Computed values

C15 V2Ta
functional: phonons alone in r2SCAN, at 300 K
mean free path of electrons at 300 K: 1.5 nm

Pd2MgNa (P4/mmm, tetragonal)
functional: phonons alone in PBEsol, at 300 K
mean free path of electrons at 300 K: 48.6 nm

zirconium silicon selenide (ZrSiSe) (P4/nmm, tetragonal)
functional: phonons alone in PBEsol, at 300 K
mean free path of electrons at 300 K: 26.8 nm

CoZr6Sb2 (P-62m, hexagonal)
functional: phonons alone in r2SCAN, at 300 K
mean free path of electrons at 300 K: 3.4 nm

BeHfB (P63/mmc, hexagonal)
functional: phonons alone in PBEsol, at 300 K
mean free path of electrons at 300 K: 8.6 nm

MgCaN (R-3m, rhombohedral)
functional: phonons alone in PBEsol, at 300 K
mean free path of electrons at 300 K: 15.0 nm

NbScH4 (P4/mmm, tetragonal)
functional: phonons alone in PBEsol, at 300 K
mean free path of electrons at 300 K: 9.1 nm

RuLaBH (P4/nmm, tetragonal)
functional: phonons alone in PBEsol, at 300 K
mean free path of electrons at 300 K: 1.6 nm

Ni2TiIn (Fm-3m)
functional: phonons alone in r2SCAN, at 300 K
mean free path of electrons at 300 K: 2.2 nm

BiAu2Mg3 (P4/mmm, tetragonal)
functional: phonons alone in PBEsol, at 300 K
mean free path of electrons at 300 K: 9.8 nm

ZnHgPd2 (I4/mmm, tetragonal)
functional: phonons alone in PBEsol, at 300 K
mean free path of electrons at 300 K: 30.3 nm

Pd3Ti (I4/mmm, tetragonal)
functional: phonons alone in PBEsol, at 300 K
mean free path of electrons at 300 K: 21.9 nm

YRh2Ge2 (I4/mmm)
functional: phonons alone in PBEsol, at 300 K
mean free path of electrons at 300 K: 6.8 nm

LiPt3Sn2 (P6/mmm)
functional: phonons alone in PBEsol, at 300 K
mean free path of electrons at 300 K: 18.5 nm

CuBaGe (P63/mmc, hexagonal)
functional: phonons alone in PBEsol, at 300 K
mean free path of electrons at 300 K: 4.2 nm

CaCu2Si2 (I4/mmm)
functional: phonons alone in PBEsol, at 300 K
mean free path of electrons at 300 K: 14.8 nm

BiY2Po (R-3m, rhombohedral)
functional: phonons alone in PBEsol, at 300 K
mean free path of electrons at 300 K: 6.7 nm

LaIr3Ga2 (P6/mmm)
functional: phonons alone in PBEsol, at 300 K
mean free path of electrons at 300 K: 3.4 nm

Ti3B4Sb (P-6m2)
functional: phonons alone in PBEsol, at 300 K
mean free path of electrons at 300 K: 10.0 nm

B1 tantalum carbide
functional: phonons alone in PBEsol, at 300 K
mean free path of electrons at 300 K: 4.8 nm

YbCu2Si2 (I4/mmm)
functional: phonons alone in PBEsol, at 300 K
mean free path of electrons at 300 K: 15.9 nm

AuRaH2 (I4/mcm, tetragonal)
functional: phonons alone in PBEsol, at 300 K
mean free path of electrons at 300 K: 5.9 nm

PbMgLi2 (F-43m, cubic)
functional: phonons alone in PBEsol, at 300 K
mean free path of electrons at 300 K: 15.0 nm

EuGe2-type barium disilicide
functional: phonons alone in PBEsol, at 300 K
mean free path of electrons at 300 K: 8.3 nm

copper(II) selenide (CuSe) (P4/nmm, tetragonal)
functional: phonons alone in PBEsol, at 300 K
mean free path of electrons at 300 K: 4.7 nm

MoTa (P4/nmm, tetragonal)
functional: phonons alone in PBEsol, at 300 K
mean free path of electrons at 300 K: 14.7 nm

MgNa2P (P4/nmm, tetragonal)
functional: phonons alone in PBEsol, at 300 K
mean free path of electrons at 300 K: 29.5 nm

Ti3B2C2 (R-3m)
functional: phonons alone in PBEsol, at 300 K
mean free path of electrons at 300 K: 33.4 nm

rocksalt scandium arsenide (Fm-3m, cubic)
functional: phonons alone in PBEsol, at 300 K
mean free path of electrons at 300 K: 27.5 nm

Ni4CeSi (Cmmm, orthorhombic)
functional: phonons alone in PBEsol, at 300 K
mean free path of electrons at 300 K: 6.1 nm

NbInS2 (P-6m2, hexagonal)
functional: phonons alone in PBEsol, at 300 K
mean free path of electrons at 300 K: 7.2 nm

palladium hydride (PdH) (Fm-3m, cubic)
functional: phonons alone in PBEsol, at 300 K
mean free path of electrons at 300 K: 2.0 nm